anatase (TiO2), -3% biaxial strain in the (100) plane
functional: PBEsol
cell length c: 9.266 Å
density: 4.048 g cm⁻³
mean nearest-neighbour (NN) spacing: 1.888 Å
shortest Ti–neighbor distance in the first coordination shell: 1.876 Å
maximum first-shell bond length around titanium: 2.008 Å
strain component in the direction normal to (100): 2.446 %
experiment: unstrained TiO2 (anatase, I41/amd): a = 3.785, c = 9.514 Å, density 3.9 g/cm³ (specific gravity)

CSi5 (I-4m2)
functional: LAK
remark: doubtful: it includes the strain energy of another functional's geometry
ΔEf: 0.3 eV atom⁻¹

NbWSi4 (C2/m), -0.75% uniaxial strain along [010]
functional: PBE
V/N: 14 A^3/atom

ordered Ge0.9Si0.1 (R3m), +3% biaxial strain in the (10-10) plane
functional: PET-MAD-S 1.6 (machine-learned potential)
V/N: 24 A^3/atom

willemite-II Si3N4, -4.5% biaxial strain in the (110) plane, other dimensions held
functional: HSE06@PBE
theoretical energy gap: 5.4 eV
experiment: unstrained Si3N4 (amorphous): band gap 5.0 eV (298 K)

LuScF6 (P-3m1)
functional: PBEsol
ΔEf: -3.9 eV atom⁻¹

Pb2SiN2Cl2 (C2/m)
functional: HSE06
theoretical energy gap: 3.5 eV

ordered PbS0.5Se0.5, two-dimensional crystal, +0.5% biaxial strain in its plane
functional: PBE
ΔE vs. the undeformed cell: 0.396 meV per atom
mean in-plane stress (σxx + σyy)/2 (negative in compression): 0.273 N/m

ordered CuIn0.5Al0.5O2 (P-3m1)
functional: PBEsol
V/N: 12 A^3/atom

TaSbS8 (P422)
functional: PET-OMat-S (machine-learned potential)
V/N: 22 A^3/atom

ZnPbO2 (P4mm), -1% uniaxial strain along [100]
functional: HSE06@PBE
theoretical energy gap: 2.8 eV

ordered Hf0.5Zr0.5N (C2/m), +1.5% uniaxial strain along [001]
functional: BLYP
theoretical energy gap: 0.0 eV